{"formula": "SrRu2Ge2", "sg": "I4/mmm, tetragonal", "xc": "r²SCAN", "resistivity from phonons at 300 K (in the basal plane) [μΩ cm]": 26.02, "resistivity from phonons at 300 K (along c) [μΩ cm]": 32.85, "electron-phonon coupling constant λ": 0.216, "electrons' mean free path at 300 K [nm]": 10.41}
{"formula": "Sc3RuAg2", "sg": "P4/mmm", "case": "on the lattice of Sc3RuPt2", "xc": "r²SCAN", "resistivity from phonons at 300 K (in the basal plane) [μΩ cm]": 13.01, "resistivity from phonons at 300 K (along c) [μΩ cm]": 9.439, "electron-phonon coupling constant λ": 0.259, "electrons' mean free path at 300 K [nm]": 8.914}
{"formula": "SrPdCu4", "sg": "P-6m2", "xc": "r²SCAN", "resistivity from phonons at 300 K (in the basal plane) [μΩ cm]": 8.508, "resistivity from phonons at 300 K (along c) [μΩ cm]": 8.444, "electron-phonon coupling constant λ": 0.181, "electrons' mean free path at 300 K [nm]": 20.87}
{"formula": "SrHfPd2", "sg": "P4/mmm, tetragonal", "xc": "r²SCAN", "resistivity from phonons at 300 K (in the basal plane) [μΩ cm]": 14.02, "resistivity from phonons at 300 K (along c) [μΩ cm]": 21.17, "electron-phonon coupling constant λ": 0.255, "electrons' mean free path at 300 K [nm]": 9.625}
{"formula": "TiMoCN", "sg": "P-3m1, trigonal", "xc": "r²SCAN", "resistivity from phonons at 300 K (in the basal plane) [μΩ cm]": 36.37, "resistivity from phonons at 300 K (along c) [μΩ cm]": 149.4, "electron-phonon coupling constant λ": 0.590, "electrons' mean free path at 300 K [nm]": 2.543}
{"formula": "HfZrMoRh", "sg": "P4mm, tetragonal", "xc": "r²SCAN", "resistivity from phonons at 300 K (in the basal plane) [μΩ cm]": 25.54, "resistivity from phonons at 300 K (along c) [μΩ cm]": 28.71, "electron-phonon coupling constant λ": 0.493, "electrons' mean free path at 300 K [nm]": 5.540}
{"formula": "HfRu2Si2", "sg": "I4/mmm", "case": "on the lattice of HfNi2Si2", "xc": "PBEsol", "resistivity from phonons at 300 K (in the basal plane) [μΩ cm]": 17.51, "resistivity from phonons at 300 K (along c) [μΩ cm]": 11.63, "electron-phonon coupling constant λ": 0.525, "electrons' mean free path at 300 K [nm]": 5.562}
{"formula": "AuPd2In", "sg": "P4/mmm, tetragonal", "xc": "r²SCAN", "resistivity from phonons at 300 K (in the basal plane) [μΩ cm]": 12.28, "resistivity from phonons at 300 K (along c) [μΩ cm]": 7.863, "electron-phonon coupling constant λ": 0.142, "electrons' mean free path at 300 K [nm]": 24.50}
{"formula": "TaW2Nb2", "sg": "I4/mmm", "xc": "r²SCAN", "resistivity from phonons at 300 K (in the basal plane) [μΩ cm]": 9.388, "resistivity from phonons at 300 K (along c) [μΩ cm]": 13.87, "electron-phonon coupling constant λ": 0.599, "electrons' mean free path at 300 K [nm]": 7.166}
{"formula": "W4Pt", "sg": "R-3m", "xc": "r²SCAN", "resistivity from phonons at 300 K (in the basal plane) [μΩ cm]": 45.99, "resistivity from phonons at 300 K (along c) [μΩ cm]": 26.46, "electron-phonon coupling constant λ": 0.650, "electrons' mean free path at 300 K [nm]": 3.242}
{"formula": "TaTi3", "sg": "I4/mmm, tetragonal", "xc": "PBEsol", "remark": "doubtful", "resistivity from phonons at 300 K (in the basal plane) [μΩ cm]": 76.30, "resistivity from phonons at 300 K (along c) [μΩ cm]": 53.77, "electron-phonon coupling constant λ": 1.784, "electrons' mean free path at 300 K [nm]": 1.051}
{"formula": "RuIr2", "sg": "I4/mmm", "xc": "r²SCAN", "resistivity from phonons at 300 K (in the basal plane) [μΩ cm]": 6.374, "resistivity from phonons at 300 K (along c) [μΩ cm]": 8.372, "electron-phonon coupling constant λ": 0.469, "electrons' mean free path at 300 K [nm]": 7.341}
{"formula": "IrPtNi2Ge2", "sg": "P4mm", "xc": "r²SCAN", "resistivity from phonons at 300 K (in the basal plane) [μΩ cm]": 38.55, "resistivity from phonons at 300 K (along c) [μΩ cm]": 30.76, "electron-phonon coupling constant λ": 0.328, "electrons' mean free path at 300 K [nm]": 4.814}
{"formula": "BaSrGa2Ge2", "sg": "P4mm", "xc": "r²SCAN", "resistivity from phonons at 300 K (in the basal plane) [μΩ cm]": 21.71, "resistivity from phonons at 300 K (along c) [μΩ cm]": 647.2, "electron-phonon coupling constant λ": 0.605, "electrons' mean free path at 300 K [nm]": 5.877}
{"formula": "SrRuIrAs2", "sg": "I-4m2, tetragonal", "case": "fixed BaRuIrAs2 cell", "xc": "PBEsol", "resistivity from phonons at 300 K (in the basal plane) [μΩ cm]": 56.57, "resistivity from phonons at 300 K (along c) [μΩ cm]": 80.92, "electron-phonon coupling constant λ": 0.531, "electrons' mean free path at 300 K [nm]": 3.558}
{"formula": "Sc3Zn2In", "sg": "P4/mmm, tetragonal", "xc": "r²SCAN", "resistivity from phonons at 300 K (in the basal plane) [μΩ cm]": 22.79, "resistivity from phonons at 300 K (along c) [μΩ cm]": 42.98, "electron-phonon coupling constant λ": 0.189, "electrons' mean free path at 300 K [nm]": 7.120}
{"formula": "Hf4GeC2P", "sg": "P-6m2, hexagonal", "xc": "r²SCAN", "resistivity from phonons at 300 K (in the basal plane) [μΩ cm]": 21.73, "resistivity from phonons at 300 K (along c) [μΩ cm]": 90.08, "electron-phonon coupling constant λ": 0.318, "electrons' mean free path at 300 K [nm]": 7.539}
{"formula": "TaRhCu2", "sg": "I4/mmm, tetragonal", "xc": "r²SCAN", "resistivity from phonons at 300 K (in the basal plane) [μΩ cm]": 33.00, "resistivity from phonons at 300 K (along c) [μΩ cm]": 88.41, "electron-phonon coupling constant λ": 0.882, "electrons' mean free path at 300 K [nm]": 4.459}
{"formula": "Cu3Rh", "sg": "P63/mmc, hexagonal", "xc": "PBEsol", "resistivity from phonons at 300 K (in the basal plane) [μΩ cm]": 13.60, "resistivity from phonons at 300 K (along c) [μΩ cm]": 29.63, "electron-phonon coupling constant λ": 0.224, "electrons' mean free path at 300 K [nm]": 8.608}
{"formula": "Co2Si2Ge", "sg": "P-3m1, trigonal", "xc": "r²SCAN", "resistivity from phonons at 300 K (in the basal plane) [μΩ cm]": 31.47, "resistivity from phonons at 300 K (along c) [μΩ cm]": 54.60, "electron-phonon coupling constant λ": 0.263, "electrons' mean free path at 300 K [nm]": 7.813}
{"formula": "Cu2AuIn2", "sg": "P3m1, trigonal", "xc": "r²SCAN", "resistivity from phonons at 300 K (in the basal plane) [μΩ cm]": 7.089, "resistivity from phonons at 300 K (along c) [μΩ cm]": 11.69, "electron-phonon coupling constant λ": 0.329, "electrons' mean free path at 300 K [nm]": 15.26}
{"formula": "CaPtNiGa2", "sg": "I-4m2, tetragonal", "xc": "r²SCAN", "resistivity from phonons at 300 K (in the basal plane) [μΩ cm]": 23.90, "resistivity from phonons at 300 K (along c) [μΩ cm]": 16.13, "electron-phonon coupling constant λ": 0.323, "electrons' mean free path at 300 K [nm]": 7.916}
{"formula": "Cu5InTe", "sg": "P4/mmm, tetragonal", "case": "fixed Ni5InTe cell", "xc": "r²SCAN", "resistivity from phonons at 300 K (in the basal plane) [μΩ cm]": 10.11, "resistivity from phonons at 300 K (along c) [μΩ cm]": 13.64, "electron-phonon coupling constant λ": 0.237, "electrons' mean free path at 300 K [nm]": 14.56}
{"formula": "WSn", "sg": "P6/mmm, hexagonal", "xc": "r²SCAN", "resistivity from phonons at 300 K (in the basal plane) [μΩ cm]": 33.39, "resistivity from phonons at 300 K (along c) [μΩ cm]": 13.10, "electron-phonon coupling constant λ": 0.489, "electrons' mean free path at 300 K [nm]": 6.207}
{"formula": "TiP-type HfP", "xc": "PBEsol", "resistivity from phonons at 300 K (in the basal plane) [μΩ cm]": 20.61, "resistivity from phonons at 300 K (along c) [μΩ cm]": 32.95, "electron-phonon coupling constant λ": 0.209, "electrons' mean free path at 300 K [nm]": 12.12}
{"formula": "Al5Si", "sg": "P-62m, hexagonal", "xc": "PBEsol", "resistivity from phonons at 300 K (in the basal plane) [μΩ cm]": 6.172, "resistivity from phonons at 300 K (along c) [μΩ cm]": 5.687, "electron-phonon coupling constant λ": 0.800, "electrons' mean free path at 300 K [nm]": 9.006}
{"formula": "YScNi4Ga2", "sg": "P-6m2, hexagonal", "xc": "r²SCAN", "resistivity from phonons at 300 K (in the basal plane) [μΩ cm]": 16.23, "resistivity from phonons at 300 K (along c) [μΩ cm]": 39.59, "electron-phonon coupling constant λ": 0.356, "electrons' mean free path at 300 K [nm]": 6.044}
{"formula": "Zr2SnC MAX phase", "sg": "P63/mmc, hexagonal", "xc": "r²SCAN", "resistivity from phonons at 300 K (in the basal plane) [μΩ cm]": 14.54, "resistivity from phonons at 300 K (along c) [μΩ cm]": 29.76, "electron-phonon coupling constant λ": 0.361, "electrons' mean free path at 300 K [nm]": 8.966}
{"formula": "Sc5In", "sg": "P-62m, hexagonal", "xc": "r²SCAN", "resistivity from phonons at 300 K (in the basal plane) [μΩ cm]": 177.5, "resistivity from phonons at 300 K (along c) [μΩ cm]": 79.66, "electron-phonon coupling constant λ": 0.517, "electrons' mean free path at 300 K [nm]": 1.741}
{"formula": "Rh3Al", "sg": "I4/mmm", "case": "on the lattice of Ag3Al", "xc": "PBEsol", "resistivity from phonons at 300 K (in the basal plane) [μΩ cm]": 128.2, "resistivity from phonons at 300 K (along c) [μΩ cm]": 205.9, "electron-phonon coupling constant λ": 1.004, "electrons' mean free path at 300 K [nm]": 1.741}
{"formula": "TaRhNi2", "sg": "I-4m2, tetragonal", "xc": "r²SCAN", "resistivity from phonons at 300 K (in the basal plane) [μΩ cm]": 17.37, "resistivity from phonons at 300 K (along c) [μΩ cm]": 17.65, "electrons' mean free path at 300 K [nm]": 7.181}
{"formula": "Y4Ru3In", "sg": "P4/mmm, tetragonal", "case": "fixed Sc4Ru3In cell", "xc": "PBEsol", "resistivity from phonons at 300 K (in the basal plane) [μΩ cm]": 13.20, "resistivity from phonons at 300 K (along c) [μΩ cm]": 11.49, "electron-phonon coupling constant λ": 0.276, "electrons' mean free path at 300 K [nm]": 10.61}